DFT results

hcp Ag (space group P6₃/mmc, No. 194) was studied in LDA, where its wavenumber of the lowest-lying optical phonon at the Brillouin zone centre (negative if imaginary) equals 75.40 cm^-1. Within PET-OMAD-S (machine-learned potential), zinc-blende GaSb (space group F4̄3m, No. 216) (-1.5% uniaxial strain along [111]) is found to have a wavenumber of the lowest-lying optical phonon at the Brillouin zone centre (negative if imaginary) of 216.0 cm^-1. SnAuLi₂ (space group F4̄3m, No. 216) (on the lattice of Li2AuGe) was studied in PET-MAD-S 1.6 (machine-learned potential), where its wavenumber of the lowest-lying optical phonon at the Brillouin zone centre (negative if imaginary) equals 160.3 cm^-1. Al₃In₂P₄As (space group R3m, No. 160) was studied in GFN1-xTB (tight binding), where its wavenumber of the lowest-lying optical phonon at the Brillouin zone centre (negative if imaginary) equals 27.44 cm^-1. Within CHGNet 0.3.0 (machine-learned potential), NbWO5 (space group Amm2) is found to have a wavenumber of the lowest-lying optical phonon at the Brillouin zone centre (negative if imaginary) of -72.70 cm^-1. wurtzite GaP (space group P63mc) was studied in PBE, where its wavenumber of the lowest-lying optical phonon at the Brillouin zone centre (negative if imaginary) equals 76.89 cm^-1. Within SevenNet-l3i5 (machine-learned potential), ZnThSe₃ (space group Cmcm, No. 63) is found to have a wavenumber of the lowest-lying optical phonon at the Brillouin zone centre (negative if imaginary) of -76.77 cm^-1. InGa₅P₆ (space group P3m1, No. 156) was studied in GFN1-xTB (tight binding), where its wavenumber of the lowest-lying optical phonon at the Brillouin zone centre (negative if imaginary) equals 39.53 cm^-1. Sc₂YN₃ (space group P4/mmm, No. 123) was studied in PBEsol, where its wavenumber of the lowest-lying optical phonon at the Brillouin zone centre (negative if imaginary) equals -125.3 cm^-1. δ′-NbN (space group P6₃/mmc, No. 194) was studied in PBEsol, where its wavenumber of the lowest-lying optical phonon at the Brillouin zone centre (negative if imaginary) equals 176.2 cm^-1. Within SevenNet-0 (machine-learned potential), Ni₃Pt₂Co₃ (space group Pm, No. 6) is found to have a wavenumber of the lowest-lying optical phonon at the Brillouin zone centre (negative if imaginary) of 64.88 cm^-1. V2SiN2S2 (space group P-6m2) (-1.6% biaxial strain in the (0001) plane) was studied in PBE, where its wavenumber of the lowest-lying optical phonon at the Brillouin zone centre (negative if imaginary) equals 138.2 cm^-1. Within SevenNet-l3i5 (machine-learned potential), LiPbOF (space group P4/nmm, No. 129) is found to have a wavenumber of the lowest-lying optical phonon at the Brillouin zone centre (negative if imaginary) of -94.62 cm^-1. Within MACE-MPA-0 (machine-learned potential), Ga₅N₂P₂As (space group Cm, No. 8) is found to have a wavenumber of the lowest-lying optical phonon at the Brillouin zone centre (negative if imaginary) of 68.15 cm^-1. Within SevenNet-l3i5 (machine-learned potential), zinc-blende InAs (+3% biaxial strain in the (110) plane) is found to have a wavenumber of the lowest-lying optical phonon at the Brillouin zone centre (negative if imaginary) of 187.1 cm^-1. GaInP₂ (space group P3m1, No. 156) (-1.2% biaxial strain in the (0001) plane) was studied in PET-MAD-S 1.6 (machine-learned potential), where its wavenumber of the lowest-lying optical phonon at the Brillouin zone centre (negative if imaginary) equals 65.33 cm^-1. Within CHGNet 0.3.0 (machine-learned potential), VWHf₂O₈ (space group Cmmm, No. 65) is found to have a wavenumber of the lowest-lying optical phonon at the Brillouin zone centre (negative if imaginary) of -181.7 cm^-1. Within PET-OMAD-S (machine-learned potential), PtNa₂O₂ (space group Immm, No. 71) (+2.4% biaxial strain in the (001) plane, other dimensions held) is found to have a wavenumber of the lowest-lying optical phonon at the Brillouin zone centre (negative if imaginary) of 106.5 cm^-1. GdNaO₂ (space group I4₁/amd, No. 141) (+1% biaxial strain in the (001) plane) was studied in PBE, where its wavenumber of the lowest-lying optical phonon at the Brillouin zone centre (negative if imaginary) equals 77.37 cm^-1. NbZrBa₂O₆ (space group Fm3̄m, No. 225) was studied in MACE-MPA-0 (machine-learned potential), where its wavenumber of the lowest-lying optical phonon at the Brillouin zone centre (negative if imaginary) equals 92.86 cm^-1. Within PBEsol, SnPbSbCl (space group R3m, No. 160) (-1% biaxial strain in the (0001) plane) is found to have a wavenumber of the lowest-lying optical phonon at the Brillouin zone centre (negative if imaginary) of 60.00 cm^-1. SnInTe₂ (space group P4/mmm, No. 123) (+0.5% biaxial strain in the (001) plane) was studied in r2SCAN, where its wavenumber of the lowest-lying optical phonon at the Brillouin zone centre (negative if imaginary) equals 28.90 cm^-1. K₃ClI₂ (space group P3̄m1, No. 164) (+1.2% biaxial strain in the (11-20) plane) was studied in PBEsol, where its wavenumber of the lowest-lying optical phonon at the Brillouin zone centre (negative if imaginary) equals 41.32 cm^-1, its orientationally averaged electronic relative permittivity ε_r,∞ equals 2.790 and its orientationally averaged refractive index in the long-wavelength limit equals 1.670. ScGaCu₂O₄ (space group P3̄m1, No. 164) was studied in PBEsol, where its wavenumber of the lowest-lying optical phonon at the Brillouin zone centre (negative if imaginary) equals 42.97 cm^-1 and its orientationally averaged electronic relative permittivity ε_r,∞ equals 6.064. Zn₃Hg₃S₅Se (space group P3m1, No. 156) was studied in PET-OMat-S (machine-learned potential), where its wavenumber of the lowest-lying optical phonon at the Brillouin zone centre (negative if imaginary) equals 22.09 cm^-1. Within PET-OMat-S (machine-learned potential), Ga₄TeSe₂S (space group Cm, No. 8) is found to have a wavenumber of the lowest-lying optical phonon at the Brillouin zone centre (negative if imaginary) of -50.77 cm^-1. wurtzite AlN (+2.4% biaxial strain in the (11-20) plane) was studied in PET-OMat-S (machine-learned potential), where its wavenumber of the lowest-lying optical phonon at the Brillouin zone centre (negative if imaginary) equals 232.2 cm^-1. VSi2C2Sn (space group P3m1) was studied in MACE-MPA-0 (machine-learned potential), where its wavenumber of the lowest-lying optical phonon at the Brillouin zone centre (negative if imaginary) equals -50.01 cm^-1. Within PET-OMat-S (machine-learned potential), Pd2GeSi (space group Cm) is found to have a wavenumber of the lowest-lying optical phonon at the Brillouin zone centre (negative if imaginary) of 64.35 cm^-1. CuAu-ordered Ga₂SbAs (space group P4̄m2, No. 115) (+1% biaxial strain in the (001) plane, other dimensions held) was studied in PET-OMat-S (machine-learned potential), where its wavenumber of the lowest-lying optical phonon at the Brillouin zone centre (negative if imaginary) equals 64.16 cm^-1. Within PBEsol, Ag₂SrAs₂ (space group P4/nmm, No. 129) is found to have a wavenumber of the lowest-lying optical phonon at the Brillouin zone centre (negative if imaginary) of 44.08 cm^-1. ZnMgO₂ (space group P3m1, No. 156) (+3% uniaxial strain along [11-20]) was studied in PBEsol, where its wavenumber of the lowest-lying optical phonon at the Brillouin zone centre (negative if imaginary) equals 129.3 cm^-1, its orientationally averaged electronic relative permittivity ε_r,∞ equals 3.836 and its orientationally averaged refractive index in the long-wavelength limit equals 1.958.